{"formula": "hydroxylated monoclinic HfO2(-111) surface with terminal and bridging OH densities of 2.3 and 2.3 nm⁻², respectively", "case": "reaction O-Hf(NMe2)3* + O3 → O-Hf(NMe2)2(NMeCH2-OOOH)* (oxidant's insertion; following O-H* + Hf(NMe2)4 → O-Hf(NMe2)3* + HNMe2; the grafted Hf is bonded to two O of the surface), 1.31 nm² surface cell", "xc": "RPBE//r2SCAN+rVV10", "remark": "not checked against measurements; an electron probably moves on adsorption; its electronic state is in doubt; the surface has already gained unpaired spins", "precursor-state adsorption energy before reaction (negative = bound) [eV]": -0.61}
{"formula": "BeSe (beryllium selenide)", "sg": "No. 216", "case": "1/2[1-10](110) slip", "xc": "r2SCAN", "Burgers vector magnitude of the slip [Å]": 3.651}
{"formula": "Co(CH3NC(CH3)NCH2)(Me-amd) adsorbed on Co(0001)", "case": "Me-amd: N,N'-dimethylacetamidinate", "xc": "RPBE//rev-vdW-DF2", "remark": "the same calculation in rev-vdW-DF2 missed its lab check", "E_f (vs. Co(s), CH4(g), NH3(g), H2(g)) [eV]": 13.08}
{"formula": "N at the coincidence interface of Mo(110) with TiN(001)", "case": "one solute atom per 0.84 nm², matched at 12:10 surface cells, rotated by 26.2°, TiN strained by -1.9% and -4.1%", "xc": "RPBE", "remark": "not checked against measurements; an idealized interface, with no sites tried inside the TiN", "segregation energy at the most stable site, relative to an interstitial site in bulk Mo (negative = favorable segregation) [eV]": -2.12}